First-principles data

PBEsol predicts that a rhombohedral TiHfCN(112̄0) slab (space group R3m) (9.4 Å thick) has a N(E) within ~0.2 eV of EF of 0.394 states/eV per atom.

LDA gives trigonal HfTiC₂ (space group P3m1) a lattice constant a of 3.685 Å, a lattice parameter c of 4.418 Å, a crystallographic density Dx of 8.003 g/cm^3, a mean nearest-neighbour (NN) spacing of 2.128 Å and a Ti–neighbour distance averaged over the 4 closest atoms of 2.133 Å.

PBE predicts that a trigonal AgCuBr₂(112̄0) slab (space group P3m1) (8.3 Å thick) has a γ_surf of 0.01 J/m2.

PBEsol gives a sheet of Hf2ZrSe3S3 (remark: doubtful: the cell and its end members may not have kept one structure) a mixing enthalpy ΔH_mix with respect to Hf₂ZrSe₆ and Hf₂ZrS₆ in the same 2D structure of -0.752 meV per atom.